When HI on Al$_3$Ta(110) with Al termination and an I precoverage of 6.5 per nm² (surface cell area 1.4 nm²) is calculated with rev-vdW-DF2 (remark: the layer has a lower arrangement that the search missed), the I–H bond distance in the adsorbate is 1.65 angstrom.